Simulation summary

Crystal & Space group & Case & Method & Remark & Electron band mass [m0] \\
\hline
monoclinic NbS2Cl2 & C2/m & -1.6% uniaxial strain parallel to [100] & DFT-LDA & doubtful & 0.71 \\
rhombohedral Hf2ZnMnO6 & R3 & - & GGA-PBE & - & 0.50 \\
hexagonal WS2 & P6_3/mmc & -1.5% uniaxial strain parallel to [1-100] & GLLB-SC & doubtful & 0.51 \\
matlockite-type BaFI & P4/nmm & -2.25% axial strain along [110] at fixed cross-section & r²SCAN & - & 0.47 \\
monoclinic Pb2Se2VO8Cl & P2_1 & +1.5% shear, axes [010] and [100] & r²SCAN & doubtful & 1.92 \\
rhombohedral FeF3 & R-3c & - & revPBE & not the ground state; doubtful & 2.00 \\
Sc2Te3 & - & 2D form, uniaxial ε = -2% along the shortest lattice translation & GGA-PBE & doubtful & 0.45 \\
MgCdZn2S4 & P3m1 & +0.75% biaxial strain in the (0001) plane & r²SCAN & - & 0.21 \\
monoclinic Ag2CO3 & C2/m & at the lattice parameters of Na2CO3 & GGA-PBE & - & 0.46 \\
tetragonal NbAlSr2O6 & I4/m & - & GGA-PBEsol & - & 0.87 \\
Cd3ZnTe4 & Cm & +1.5% biaxial strain in the (001) plane & GGA-PBEsol & - & 0.06 \\
monoclinic AlGaCu2O4 & P2/m & pressure: 10 GPa & r²SCAN & - & 0.59 \\
rhombohedral Sc3AlO6 & R3 & - & GGA-PBEsol & - & 2.34 \\
monoclinic Ca4Se3Te & Cm & - & GGA-PBE & - & 0.30 \\
Sr2ZrHfO6 & P4/mmm & - & PW91 & - & 0.51 \\
Li2TaNbO6 & R3 & -2% biaxial strain in the (0001) plane & GGA-PBEsol & doubtful: differences from other cells or methods may come from unequal k-meshes, smearings or other settings & 1.22 \\